Calculated properties

Q: What does DFT-PBE give for Br_S in rhombohedral zinc sulfide (R3m, #160) (under -1% of biaxial strain in the (111) plane, 1 in 16) (remark: doubtful: it includes the strain energy of another functional's geometry)?
A: The energy of substitution is 2.1 eV.

Q: What does DFT (LDA) give for a (0001)-oriented surface of rhombohedral gallium aluminum oxide GaAlO₃ (R-3, #148) (4.5 Å film) (remark: doubtful: it includes the strain energy of another functional's geometry)?
A: The surface energy γ is 1.3 J m-2.

Q: What does DFT-PBE give for monoclinic magnesium zinc oxide Mg₂ZnO₃ (C2/m, #12)?
A: The volume is 10 Å3/atom.

Task: estimate the DFT-PBEsol result for a (110)-oriented surface of orthorhombic barium platinum hydride Ba₂PtH₆ (Cmce, #64) (8.2 Å film).
Answer: surface energy γ 0.6 J m-2

Q: What does PBE+D3(BJ) give for Sc5Cl8 (C2/m)?
A: The volume is 23 Å3/atom.

Q: What does DFT-PBE give for LuScPt2Bi2 (R3m)?
A: The arithmetic mean of the Voigt and Reuss shear moduli is 40.47 GPa, the Young's modulus (Voigt–Reuss–Hill average) is 106.3 GPa, the elastic stiffness coefficient c11 is 150.2 GPa, the elastic stiffness coefficient c12 is 68.02 GPa, the elastic stiffness coefficient c13 is 66.03 GPa and the elastic stiffness coefficient c33 is 152.6 GPa.

Task: estimate the DFT (LDA) result for Vac_Hf⁰ in tetragonal CHf₂N₇Ti₆ (I4/mmm, #139) (32-atom cell).
Answer: density of states within about 0.4 eV of the Fermi energy 0.338 states/eV per atom

Task: estimate the r2SCAN+rVV10 result for Vac_Te⁰ (3-fold site) in rhombohedral Sb₂SnTe₄ (R-3m, #166) (28-atom cell).
Answer: calculated gap between the highest occupied and lowest unoccupied levels 0.079 eV

Q: What does SevenNet-0 (machine-learned potential) give for orthorhombic HfZr₂Ni₃Sn₃ intermetallic (Imm2, #44)?
A: The formation energy per atom is -0.7 eV atom⁻¹.

Q: What does DFT-r2SCAN give for Mg_Ti (site 2 of 2) in monoclinic titanium iridium platinum silicide Ti₂IrPtSi₄ (Pm, #6) (1 in 8) (remark: doubtful: it includes the strain energy of another functional's geometry)?
A: The energy of substitution is 1.7 eV.

Task: estimate the DFT-PBE result for cubic sodium barium gallium phosphide NaBaGa₃P₄ (P-43m, #215).
Answer: volume 27 Å3/atom

Q: What does DFT (LDA) give for tetragonal cesium thallium tin chloride Cs₃TlSn₂Cl₁₂ (P-4m2, #115) (remark: doubtful: it includes the strain energy of another functional's geometry)?
A: The mixing enthalpy with respect to Fm-3m Tl₂SnCl₆ and Fm-3m Cs₂SnCl₆ is 3.102 meV atom⁻¹.

Task: estimate the DFT-PBEsol result for the (100) surface of MgPb (Pmma) (8.0 Å film) (remark: doubtful: the k-mesh, or the interpolation on it, may be too coarse).
Answer: density of states within about 0.2 eV of the Fermi energy 0.637 states/eV per atom

Q: What does rev-vdW-DF2 give for a free-standing 2D crystal of orthorhombic indium(I) iodide (Cmcm, #63) (1 layer)?
A: The E_vac − E_VBM is 5.0 eV.

Q: What does DFT-r2SCAN give for Hfᵢ⁰ in monoclinic ordered Hf₀.₅Ti₀.₅Si (P2₁/m, #11) (32-atom cell, from the pure elements) (remark: doubtful: it includes the strain energy of another functional's geometry)?
A: The E_form is 4.5 eV.

Task: estimate the DFT-PBEsol result for a (11-20)-oriented surface of monoclinic ordered Ga₀.₄Al₀.₆Sb (Cm, #8) (6.5 Å film) (remark: doubtful).
Answer: work function 4.8 eV

Task: estimate the DFT-PBE result for Bi substituting for Mg in wurtzite MgTe (P63mc) (1 in 18).
Answer: net μ_spin per cell 0.998 μB and maximum local spin moment 0.333 μB

Task: estimate the MACE-MPA-0 (machine-learned potential) result for orthorhombic INi₂P (Pmn2₁, #31).
Answer: volume 19 Å3/atom

Task: estimate the DFT-r2SCAN result for hexagonal lanthanum titanium oxide La₃TiO₆ (P-62m, #189).
Answer: volume 20 Å3/atom

Q: What does DFT (LDA) give for Moᵢ⁰ in trigonal Mo₂S₂SeTe (P3m1, #156) (24-atom cell, from the pure elements) (remark: doubtful: it includes the strain energy of another functional's geometry)?
A: The E_form is 3.4 eV.

Task: estimate the DFT-HSE06 result for the (11-20) surface of Ag2LiCl2Br (P3m1) (7.7 Å film).
Answer: EA 3.7 eV

Q: What does HSE06@PBE give for a (110)-oriented surface of chalcopyrite silver gallium selenide (4.2 Å film)?
A: The calculated smallest direct gap is 3.474 eV.
Measurements on bulk AgGaSe2 (I-42d) find a band gap of 1.81 eV (298 K, direct).

Q: What does DFT-PBEsol give for Ce_Sn (site 1 of 2) in trigonal tin nitride (P31c, #159) (1 in 12)?
A: The calculated widest band gap in the vicinity of the Fermi level is 0.414 eV and the calculated gap between the highest occupied and lowest unoccupied levels is 0.414 eV.
Measurements on undoped Sn3N4 (γ, spinel, Fd-3m) find a band gap of 1.55 eV.

Task: estimate the HSE06@PBE result for a free-standing 2D crystal of monoclinic silver fluorosulfate (C2/m, #12) (2 layers).
Answer: calculated smallest direct gap 3.943 eV